DFT results

Mg4Pt5ZnGe5 (magnesium platinum zinc germanide) (space group I-4), anion: Ge by r2SCAN → energy of hydrolysis to GeH4 -2.19 eV per H₂O